Calculations on the band of the O-H stretch of weakly hydrogen-bonded OH bonded to Si (the higher in wavenumber of 2 such; 2 modes per cell) at the reacting site before the step O-H* + Ru(EtCp)(dmpd) → O-Ru(dmpd)* + EtCpH (dmpd = 2,4-dimethylpentadienyl) on α-cristobalite SiO₂(101) surface with 4.9 single silanol groups per nm² (cell area 1.6 nm²) with r²SCAN+rVV10 yield a mean bond length ⟨r⟩ of the stretching bonds of 0.964 Å, a longitudinal interatomic force constant (Cartesian IFC) of the bond of 48.9 eV/Å² and a hydrogen-bonded H···O separation of 2.55 Å.

With LAK on r²SCAN geometries, we obtain for a Ga atom (with a share of the trapped electrons; neighbours O at 1.92, 1.92 and 1.92 Å; H at 1.83 Å; nearest metal Ga at 2.45 Å; 1.28 Å from the defect) at an O vacancy holding one H (charge -1; as H on metal; the missing O was bonded to 1 In and 2 Ga; nearest metals Ga at 1.3 Å, Ga at 1.8 Å, In at 2.4 Å, Ga at 3.1 Å and Ga at 3.6 Å) in a-In-Ga-O (cation ratio In:Ga = 1:5) (remark: such values missed their lab check; a learned potential made the glass; the structure isn't a minimum in HSE06; it may ionize in a larger cell; metals trap two of the electrons, and in HSE06 such forms are almost never as stable as charge +1; the sign means little, as η is near 1) a ⁷¹Ga QCC (C_Q) of -14.7 MHz and an EFG tensor asymmetry of 0.92.

With PW6B95-D3(BJ)//ωB97X-D3(BJ), we obtain for the reactant complex of the gas-phase ligand exchange Rh(hfac)(CO)2 + AlCl3 → RhCl(CO)2 + Al(hfac)Cl2 (singlet; hfac: hexafluoroacetylacetonate) (remark: not checked against measurements) a ΔH(298 K) relative to separated reactants of -76.1 kJ/mol.

Calculations on polar orthorhombic HfO₂ (No. 29) with 1.56% of the anions replaced by C and 1.56% of the O sites vacant to balance charge (cell and ions relaxed to zero stress, Hf₃₂CO₆₂ cell, single-domain state, 1 along the long axis, 3 along P measured from the fluorite phase) with r²SCAN+rVV10 (remark: not checked against measurements) yield an elastic stiffness coefficient c11 (Voigt notation) of 393 GPa, an elastic stiffness coefficient c22 (Voigt notation) of 427 GPa, an elastic stiffness coefficient c33 (Voigt notation) of 424 GPa, an elastic stiffness coefficient c23 (Voigt notation) of 141 GPa, an elastic stiffness coefficient c13 (Voigt notation) of 121 GPa and an elastic stiffness coefficient c12 (Voigt notation) of 154 GPa.

Calculations on a surface Ti atom (bonded to 2 F and 3 O, and to 2 O of the adsorbate; 1.0 Å below the adsorbate-free surface's top heavy atom) beside intact adsorbed acetylacetone (enol) on fluorine-terminated anatase TiO₂(101) (5.2 terminal F/nm², 5.2 bridging F/nm²) (surface coverage 0.86 nm⁻²) with r²SCAN ΔSCF on r²SCAN+rVV10 geometries (remark: its lab check passed, but had no case like this; its calibration, in a metal, may not carry over; a bond of the surface opens; less sure, as electrons probably drifted into a level that the hole pulls down; functionals disagree widely; less sure for a transition metal in a compound) yield a Ti 2p3/2 binding energy (referenced to the vacuum level of the adsorbate-free surface, calibrated to one measured line) of 465.92 eV.

With r²SCAN-D4//ωB97X-D3(BJ), we obtain for the reactant complex of the gas-phase protolysis Ru(Me-amd)2(CO)2 + HN(CH3)2 → Ru(N(CH3)2)(Me-amd)(CO)2 + HMe-amd (singlet; HMe-amd: N,N'-dimethylacetamidine, Me-amd: N,N'-dimethylacetamidinate) (remark: not checked against measurements) a ΔH(298 K) relative to separated reactants of -42.6 kJ/mol.

With r²SCAN + transition-state theory, we obtain for interstitial hydrogen in amorphous indium tungsten oxide (In:W = 14:1) (S2 (156-atom structural model)) (remark: a learned potential made the glass; the activation energy is too high, to judge by measurements on In-Ga-Zn oxides) a log10 diffusion coefficient (cm²/s) of the defect with charge +1 at T = 100 °C of -14.6, a log10 diffusion coefficient (cm²/s) of the defect with charge +1 at T = 200 °C of -11.9, a log10 diffusion coefficient (cm²/s) of the defect with charge +1 at T = 300 °C of -10.1 and a log10 diffusion coefficient (cm²/s) of the defect with charge +1 at T = 400 °C of -8.8.

With DFT-LDA, we obtain for α-In₂Se₃-type monolayer AlInTe₃ (Te-Al-Te-In-Te, bottom to top) (reversed form (fourfold metal above) on the polar form's lattice, polar form being the one with its fourfold metal below) (remark: not checked against measurements; the gap closes away from the polar form, so it's sensitive to the k-mesh) an energy relative to the polar form of -65.70 meV per 5-atom cell.

Calculations on an F atom (bonded to Si of the surface; F-surface Si 1.61 Å) of reacted XeF2 (split into Xe (with no bond to the surface) and 2 × F (on Si)) on adsorbate-free (100) surface of Si₀.₅Ge₀.₅ with p(2×2)-ordered tilted dimers (surface coverage 0.82 nm⁻²) with r²SCAN ΔSCF on r²SCAN+rVV10 geometries (remark: its lab check passed, but had no case like this; one random arrangement of the alloy; other products may be lower) yield a F 1s binding energy (referenced to the vacuum level of the adsorbate-free surface, calibrated to one measured line) of 690.39 eV.

Calculations on interstitial Be at the core of the 90° Shockley partial dislocation with B core atoms in BAs (boron monoarsenide) in F4̄3m, cubic (Burgers vector 1/6⟨112⟩, line along ⟨110⟩, glide plane (111), core structure: glide set, with the double-period reconstruction, one defect per 13.5 Å of line) with HSE06 on r²SCAN geometries (remark: the same calculation in r2SCAN missed its lab check in Si; includes the potential of a charged line, which depends on the cell) yield a dislocation binding energy of the defect with charge +2, positive if attractive of 1.71 eV.

Calculations on the 180° domain wall on (100) in tetragonal Pb0.667Ca0.333TiO3 (one random arrangement of 180 sites) with LDA on r²SCAN+rVV10 geometries (remark: not checked against measurements; the walls aren't all flat; may not be converged with the cell's length) yield an average domain wall migration barrier per unit area for a one-step advance of a flat wall of 173 mJ/m².

Calculations on the Mg_{Ga}-Fᵢ associate in GaN (gallium(III) nitride) (charge -1, spin 1/2, about Cs symmetry, nucleus: Ga with 4 N at 1.94 to 1.95 Å, 4.15 Å from the atom with the most spin, mean of 2 alike) with r²SCAN on HSE06 geometries yield an e²qQ/h for ⁶⁹Ga of -1.36 MHz and a N↑ − N↓ in the atom's Voronoi cell of 0.003 electrons.

Calculations on the recoil ejection of MoH from the surface of (110)-oriented molybdenum with 3.6 × 10¹⁴ hydrogen atoms/cm² added to its bare surface (kick along the outward normal to the group MoH as a whole with ligands that it shared with its neighbours, which has 10 Mo-Mo and 2 H-Mo bonds to the surface and whose Mo lies 1.07 Å below the highest atom, 0.84 nm² cell at 0 K) with DFT (r2SCAN) (remark: this method missed its lab check on differences between elements' cohesive energies) yield an unrelaxed binding energy of MoH (cost of removal as a neutral unit, all atoms fixed) of 8.60 eV.

Calculations on a Ga atom (bonded to 4 O; 3.26 Å from the defect) at an O vacancy holding one H (charge +1; as H on metal; the missing O was bonded to 1 In, 1 Ga and 2 Zn; nearest metals Zn at 1.9 Å, Zn at 1.9 Å, In at 2.2 Å, Ga at 2.5 Å and Ga at 3.6 Å) in non-crystalline In–Ga–Zn oxide with [In]:[Ga]:[Zn] = 1:4:1 with DFT (r2SCAN) (remark: not checked against measurements; a learned potential made the glass; without the cell's charged background, about 0.2 eV higher per unit of positive charge; with the core hole its sign may differ) yield an initial-state contribution to the Ga 1s binding energy shift from the average over Ga atoms in the defect-free film of 0.14 eV and a Ga 1s BE shift (initial state only, same atom, defective minus pristine) of 0.06 eV.

Calculations on tetragonal (P42/nmc) Hf₀.₅Zr₀.₅O₂ co-doped with 9.38 at.% Sc and 9.38 at.% V (cation basis) (fully relaxed Hf₁₃Zr₁₃Sc₃V₃O₆₄ supercell, one special quasi-random structure) with r²SCAN+rVV10 (remark: not checked against measurements) yield a shortest edge length of the pseudo-cubic unit cell of 5.030 Å, a second-longest pseudocubic lattice parameter of 5.078 Å and a longest pseudocubic lattice parameter of 5.195 Å.

Calculations on the C_{O}-Nb_{Zr} associate in monoclinic zirconium oxide (charge -1, on the O site with 4 Zr at 2.15 to 2.27 Å, atom: C with 1 Nb at 1.93 Å and 3 Zr at 2.20 to 2.28 Å, part of the defect) with PBEsol ΔSCF on r²SCAN geometries (remark: such values missed their lab check; less sure, as charge may have moved towards the hole) yield a C 1s core-level binding energy shift relative to interstitial C in charge state +4 of -10.35 eV.